Computed values

A15 trichromium silicide; DFT (r2SCAN); density of states within about 0.4 eV of the Fermi level: 0.647 states/eV per atom
PtWTa2Ge4 (space group Pm); DFT-PBE; density of states within about 0.4 eV of the Fermi level: 0.635 states/eV per atom